With DFT-PBEsol, we obtain for a (11-20) slab of ZnCdSeTe (P3m1, No. 156) (6.4 Å film) a CBM depth below vacuum of 3.8 eV.